Calculated properties

Compound; Space group; Case; Functional; Remark; Formation energy [eV atom⁻¹]; observed
orthorhombic ZrV2Nb2N5; Imm2; -; MACE-MPA-0 (machine-learned potential); -; -1.10; -
trigonal NaLiSe2; P3m1; P3m1 order with 25% unlike pairs; PBE+D3(BJ); doubtful: it includes the strain energy of another functional's geometry; -0.86; -
geikielite (magnesium titanate); -; -; PBE; doubtful: it includes the strain energy of another functional's geometry; -2.95; formation enthalpy = -1571.8 kJ/mol (298 K)
Sr2CrSnO6; Fm-3m; -; r2SCAN+rVV10; doubtful: it includes the strain energy of another functional's geometry; -2.63; -
tetragonal BaWSb2; I4/mmm; -; SevenNet-l3i5 (machine-learned potential); -; -0.27; -
vacancy-ordered double perovskite rubidium hexachlorozirconate; Fm-3m; -; SCAN; -; -2.28; -
Mn3Ge; Pm-3m; -; PBEsol; -; -0.07; -
cubic potassium hexachlorotungstate(IV) (K2WCl6); Fm-3m; -; PBEsol; -; -1.38; formation enthalpy = -1380 kJ/mol (single crystal, 298 K)